First-principles data

Formula & System & Theory & Remark & BDE(0 K) [eV] \\
\hline
removal of one oxygen atom from an isolated POF molecule to leave PF & - & B2GP-PLYP-D3(BJ)//ωB97X-D3(BJ) & not checked against measurements & 6.93 \\
gas-phase dissociation WCl5(OiPr) → WCl5 + OiPr & - & B2GP-PLYP-D3(BJ)//ωB97X-D3(BJ) & not checked against measurements & 3.29 \\
the gas-phase dissociation AlMe(NEt2) → AlMe + NEt2 & - & r2SCAN-D4//ωB97X-D3(BJ) & not checked against measurements & 2.44 \\
gas-phase dissociation Ge(OEt) → Ge + OEt & - & r2SCAN-D4//ωB97X-D3(BJ) & not checked against measurements; an atom's spin-orbit lowering may be too small; a structure keeps a stray imaginary mode & 3.59 \\
gas-phase dissociation Me2SO → CH3SO + CH3 & parent molecule: dimethyl sulfoxide & ωB97M-V//ωB97X-D3(BJ) & not checked against measurements & 2.23 \\
removal of one oxygen atom from an isolated SO(OH) molecule to leave S(OH) & - & B2GP-PLYP-D3(BJ)//ωB97X-D3(BJ) & not checked against measurements & 4.87 \\
removal of one hydrogen atom from an isolated BH$_{2}$(OH) molecule to leave BH(OH) & - & B2GP-PLYP-D3(BJ)//ωB97X-D3(BJ) & not checked against measurements & 4.35 \\
gas-phase dissociation GaCl2(dmae) → GaCl(dmae) + Cl & dmae: 2-dimethylaminoethoxo & PBE0-D3(BJ)//ωB97X-D3(BJ) & not checked against measurements & 4.49 \\
the gas-phase dissociation PtMe3 → PtMe2 + CH3 & - & ωB97M-V//ωB97X-D3(BJ) & not checked against measurements & 1.30 \\
removal of one hydrogen atom from an isolated CH$_{2}$Br molecule to leave CHBr & - & ωB97M-V//ωB97X-D3(BJ) & not checked against measurements; a ground state's spin is unsure & 4.34 \\
gas-phase dissociation CMe4 → CH2tBu + H & parent molecule: neopentane & CCSD(T)//ωB97X-D3(BJ) & not checked against measurements & 4.35 \\
the gas-phase dissociation LaMe2(OH) → LaMe2 + OH & - & ωB97M-V//ωB97X-D3(BJ) & not checked against measurements & 5.40 \\
gas-phase dissociation ZrCp2Cl → ZrCpCl + Cp & - & ωB97M-V//ωB97X-D3(BJ) & not checked against measurements & 4.56 \\
gas-phase dissociation SiMe2(NEtMe) → SiMe2 + NEtMe & - & r2SCAN-D4//ωB97X-D3(BJ) & not checked against measurements & 2.94 \\
gas-phase dissociation InH(OMe) → InH + OCH3 & - & r2SCAN-D4//ωB97X-D3(BJ) & not checked against measurements & 1.87 \\
removal of one bromine atom from an isolated PFBr$_{2}$ molecule to leave PFBr & - & PBE0-D3(BJ)//ωB97X-D3(BJ) & not checked against measurements & 2.77 \\